Computed values

Formula & Symmetry & Method & Highest infrared-active longitudinal optical mode frequency [cm-1] \\
\hline
Rb2PuO2Cl4 & C2/m & r²SCAN+rVV10 and HSE06 & 971 \\
orthorhombic ordered Mg0.5Hg0.5Se & Pmn21, orthorhombic & r²SCAN and r²SCAN+rVV10 & 315 \\
BeP2 & P21/c & DFT-r2SCAN & 665 \\
orthorhombic AlY3S6 & Cmc21, orthorhombic & DFT-r2SCAN & 484 \\
Pb3O2I2 & Pnma & r²SCAN and r²SCAN+rVV10 & 481 \\
orthorhombic MgSiAsP & I212121, orthorhombic & DFT-r2SCAN & 492 \\
monoclinic WO3 (tungstia) & P21/c, monoclinic & DFT-r2SCAN & 1018 \\
orthorhombic WCa2SrN4 & Pbca, orthorhombic & DFT-r2SCAN & 927 \\
BaInTaO5 & C2/c & DFT-r2SCAN & 737 \\
Zn4MnSe5 & Cm & r²SCAN and PBEsol+U & 249 \\
ferroelectric lithium metaniobate & - & DFT-r2SCAN & 864 \\
monoclinic TiGeTe6 & C2/m, monoclinic & r²SCAN and r²SCAN+rVV10 & 292 \\
orthorhombic Al2La2GeS8 & Cmc21, orthorhombic & DFT-r2SCAN & 502 \\
tetragonal VTaO5 & P4/n, tetragonal & DFT-r2SCAN & 1028 \\
Cs2SeCl6 & Fm-3m & r²SCAN and r²SCAN+rVV10 & 309 \\
trigonal IrCoLaO6 & P312, trigonal & r²SCAN+U and HSE06 & 708 \\
HgAsP & P3m1 & r²SCAN and r²SCAN+rVV10 & 429 \\
cubic cesium hexabromostannate(IV) & - & r²SCAN and r²SCAN+rVV10 & 229 \\
monoclinic Bi2AgO3F & P21/m, monoclinic & r²SCAN and r²SCAN+rVV10 & 586 \\
monoclinic Ga2Te5 (digallium pentatelluride) & C2/m, monoclinic & r²SCAN and r²SCAN+rVV10 & 244 \\
cubic RuScBa2O6 & Fm-3m, cubic & r²SCAN and HSE06 & 717 \\
rhombohedral Ru2O3F3 & R-3, rhombohedral & PBEsol+U & 870 \\
Cr2O3 & R-3c & PBEsol+U & 710 \\
rhombohedral MnSrF6 & R-3, rhombohedral & r²SCAN+U and HSE06 & 710 \\
Cs3Fe2F9 & P63/mmc & r²SCAN+U and HSE06 & 583 \\
orthorhombic Al2Ba3As4 & Pnma, orthorhombic & r²SCAN and r²SCAN+rVV10 & 373 \\
Pb2AuI7 & P-1 & r²SCAN and r²SCAN+rVV10 & 186 \\
orthorhombic NaZnSiO4H & P212121, orthorhombic & DFT-r2SCAN & 2924 \\
trigonal Al2SrGe2O8 & P-3, trigonal & DFT-r2SCAN & 1148 \\
tetragonal Cd3Cs7Br13 & I4/mcm, tetragonal & r²SCAN and r²SCAN+rVV10 & 215 \\
tetragonal FeMnS2 & P-4m2, tetragonal & r²SCAN+U+rVV10 and HSE06 & 352 \\
BaAgB3S6 & Cc & DFT-r2SCAN & 952 \\